Computed values

Task: estimate the PET-OMat-S (machine-learned potential) result for trigonal AlBNP (space group P3m1, #156) (+0.5% axial strain in the [11-20] direction).
Answer: volume 11.7 Å³ per atom